Calculated properties

1. Y4In4O11 in P1, triclinic: the Bethe-Salpeter equation (on r²SCAN's bands) BSE-calculated electron–hole binding energy of the lowest-lying spin-singlet exciton 0.312 eV, E(S1) − E(T1) 480.4 meV, oscillator strength of the first bright exciton along its strongest polarization direction 3.2 per nm³, total oscillator strength of the first bright excitonic transition 1.05 per nm³, energy spacing from the lowest singlet exciton (S1) to the first nondark one 0.000 meV, energy offset ΔE of the lowest optically bright exciton from the lowest singlet state 0.000 meV
2. Ca4Mg3H14 in P-62m: the Bethe-Salpeter equation (on r²SCAN's bands) BSE-calculated electron–hole binding energy of the lowest-lying spin-singlet exciton 0.537 eV, E(S1) − E(T1) 125.0 meV, oscillator strength of the first bright exciton along its strongest polarization direction 1.2 per nm³, total oscillator strength of the first bright excitonic transition 0.80 per nm³, energy spacing from the lowest singlet exciton (S1) to the first nondark one 0.000 meV, energy offset ΔE of the lowest optically bright exciton from the lowest singlet state 0.000 meV
3. Na4UO5 in I4/m, tetragonal: the Bethe-Salpeter equation (on r²SCAN's bands) BSE-calculated electron–hole binding energy of the lowest-lying spin-singlet exciton 2.016 eV, E(S1) − E(T1) 514.9 meV, energy spacing from the lowest singlet exciton (S1) to the first nondark one 952 meV, energy offset ΔE of the lowest optically bright exciton from the lowest singlet state 952 meV
4. alpha-lithium hexahydroaluminate: the Bethe-Salpeter equation (on r²SCAN's bands) BSE-calculated electron–hole binding energy of the lowest-lying spin-singlet exciton 0.771 eV, E(S1) − E(T1) 227.6 meV, energy spacing from the lowest singlet exciton (S1) to the first nondark one 304 meV, energy offset ΔE of the lowest optically bright exciton from the lowest singlet state 304 meV
5. Y4Ga2O9 in P21/c, monoclinic: the Bethe-Salpeter equation (on r²SCAN's bands) BSE-calculated electron–hole binding energy of the lowest-lying spin-singlet exciton 0.462 eV, E(S1) − E(T1) 65.0 meV, oscillator strength of the first bright exciton along its strongest polarization direction 1.6 per nm³, total oscillator strength of the first bright excitonic transition 0.55 per nm³, energy spacing from the lowest singlet exciton (S1) to the first nondark one 0.000 meV, energy offset ΔE of the lowest optically bright exciton from the lowest singlet state 0.000 meV
6. NaNbS2 in P63/mmc, hexagonal: the Bethe-Salpeter equation (on r²SCAN's bands) BSE-calculated electron–hole binding energy of the lowest-lying spin-singlet exciton 0.118 eV, E(S1) − E(T1) 29.6 meV, oscillator strength of the first bright exciton along its strongest polarization direction 2.4 per nm³, total oscillator strength of the first bright excitonic transition 1.63 per nm³, energy spacing from the lowest singlet exciton (S1) to the first nondark one 2 meV, energy offset ΔE of the lowest optically bright exciton from the lowest singlet state 2 meV
7. Pb7SeCl12 in R-3, rhombohedral: the Bethe-Salpeter equation (on r²SCAN's bands) BSE-calculated electron–hole binding energy of the lowest-lying spin-singlet exciton 0.400 eV, E(S1) − E(T1) 252.6 meV, oscillator strength of the first bright exciton along its strongest polarization direction 2.7 per nm³, total oscillator strength of the first bright excitonic transition 0.91 per nm³, energy spacing from the lowest singlet exciton (S1) to the first nondark one 0.000 meV, energy offset ΔE of the lowest optically bright exciton from the lowest singlet state 0.000 meV
8. thulium borate in Ama2, orthorhombic: the Bethe-Salpeter equation (on r²SCAN's bands) BSE-calculated electron–hole binding energy of the lowest-lying spin-singlet exciton 1.434 eV, E(S1) − E(T1) 119.4 meV, oscillator strength of the first bright exciton along its strongest polarization direction 1.12 per nm³, total oscillator strength of the first bright excitonic transition 0.37 per nm³, energy spacing from the lowest singlet exciton (S1) to the first nondark one 268 meV, energy offset ΔE of the lowest optically bright exciton from the lowest singlet state 643 meV
9. orthorhombic beryllium silicon nitride in Pna21, orthorhombic: the Bethe-Salpeter equation (on r²SCAN's bands) BSE-calculated electron–hole binding energy of the lowest-lying spin-singlet exciton 0.341 eV, E(S1) − E(T1) 27.2 meV, energy spacing from the lowest singlet exciton (S1) to the first nondark one 4 meV
10. half-Heusler ZrCoBi: the Bethe-Salpeter equation (on r²SCAN's bands) BSE-calculated electron–hole binding energy of the lowest-lying spin-singlet exciton 0.079 eV, E(S1) − E(T1) 32.2 meV, oscillator strength of the first bright exciton along its strongest polarization direction 0.6 per nm³, total oscillator strength of the first bright excitonic transition 0.60 per nm³, energy spacing from the lowest singlet exciton (S1) to the first nondark one 31 meV, energy offset ΔE of the lowest optically bright exciton from the lowest singlet state 31 meV
11. Ba2VN3 in Cmce, orthorhombic: the Bethe-Salpeter equation (on r²SCAN's bands) BSE-calculated electron–hole binding energy of the lowest-lying spin-singlet exciton 0.275 eV, E(S1) − E(T1) 35.9 meV, oscillator strength of the first bright exciton along its strongest polarization direction 3.133 per nm³, total oscillator strength of the first bright excitonic transition 1.04 per nm³, energy spacing from the lowest singlet exciton (S1) to the first nondark one 218 meV, energy offset ΔE of the lowest optically bright exciton from the lowest singlet state 218 meV
12. NdBrF2 in R-3m: the Bethe-Salpeter equation (on r²SCAN's bands) BSE-calculated electron–hole binding energy of the lowest-lying spin-singlet exciton 0.995 eV, E(S1) − E(T1) 220.7 meV, oscillator strength of the first bright exciton along its strongest polarization direction 10.8 per nm³, total oscillator strength of the first bright excitonic transition 7.17 per nm³, energy spacing from the lowest singlet exciton (S1) to the first nondark one 0.000 meV, energy offset ΔE of the lowest optically bright exciton from the lowest singlet state 0.000 meV
13. MgSbF5 in P21/c: the Bethe-Salpeter equation (on r²SCAN's bands) BSE-calculated electron–hole binding energy of the lowest-lying spin-singlet exciton 1.278 eV, energy offset ΔE of the lowest optically bright exciton from the lowest singlet state 364 meV, energy spacing from the lowest singlet exciton (S1) to the first nondark one 364 meV, total oscillator strength of the first bright excitonic transition 3.25 per nm³, oscillator strength of the first bright exciton along its strongest polarization direction 9.7 per nm³, E(S1) − E(T1) 1298.7 meV
14. Sr3Hf2O7 in Ccce, orthorhombic: the Bethe-Salpeter equation (on r²SCAN's bands) BSE-calculated electron–hole binding energy of the lowest-lying spin-singlet exciton 0.606 eV, E(S1) − E(T1) 59.8 meV, oscillator strength of the first bright exciton along its strongest polarization direction 2.2 per nm³, total oscillator strength of the first bright excitonic transition 0.73 per nm³, energy spacing from the lowest singlet exciton (S1) to the first nondark one 0.000 meV, energy offset ΔE of the lowest optically bright exciton from the lowest singlet state 0.000 meV
15. BiTa3O9 in Pnma, orthorhombic, gap: G0W0: the Bethe-Salpeter equation (on r²SCAN's bands) BSE-calculated electron–hole binding energy of the lowest-lying spin-singlet exciton 0.372 eV, energy spacing from the lowest singlet exciton (S1) to the first nondark one 46 meV
16. CsDyBeTe3 in Cmcm, orthorhombic: the Bethe-Salpeter equation (on r²SCAN's bands) BSE-calculated electron–hole binding energy of the lowest-lying spin-singlet exciton 0.284 eV, E(S1) − E(T1) 51.1 meV, oscillator strength of the first bright exciton along its strongest polarization direction 1.21 per nm³, total oscillator strength of the first bright excitonic transition 0.40 per nm³, energy spacing from the lowest singlet exciton (S1) to the first nondark one 0.000 meV, energy offset ΔE of the lowest optically bright exciton from the lowest singlet state 0.000 meV